{"compound": "clean W(110) surface after uptake of 7.1 I atoms/nm²", "system": "removal of one surface atom as WI4(g), simulation cell with a 0.85 nm² cross-section parallel to the surface", "method": "r²SCAN+rVV10", "remark": "not checked against measurements; an upper bound", "removal energy at the easiest site found, with any ligands taken from the surface [eV]": 9.76}
{"compound": "initially bare TaN(100) in its cubic phase, after O-for-N substitution of 7.8 N per nm² at 2 O per N", "system": "removal of one surface atom as NO(g), simulation cell with a 0.77 nm² cross-section parallel to the surface", "method": "r²SCAN+rVV10", "remark": "not checked against measurements; a rebuilt layer, which a real surface needn't reach; an upper bound; r2SCAN+rVV10's magnetism here may be an artefact; the slab may be too thin; the starting surface has a lower form", "removal energy at the easiest site found, with any ligands taken from the surface [eV]": 9.40}
{"compound": "ZrN(100), initially unterminated, after 9.5 N/nm² were exchanged for 3 F each", "system": "removal of one surface atom as NF3(g), simulation cell with a 0.84 nm² cross-section parallel to the surface", "method": "RPBE//r²SCAN+rVV10", "remark": "not checked against measurements; a rebuilt layer, which a real surface needn't reach; an upper bound; its electronic state is in doubt", "removal energy at the easiest site found, with any ligands taken from the surface [eV]": 15.01}
{"compound": "Ge(100)-(2×1), with one H on each dimer atom, after replacing 4.7 H per nm² by Cl", "system": "removal of one surface atom as GeCl2(g), 1.28 nm² cell", "method": "r²SCAN+rVV10", "remark": "not checked against measurements; an upper bound", "removal energy at the easiest site found, with any ligands taken from the surface [eV]": 3.81}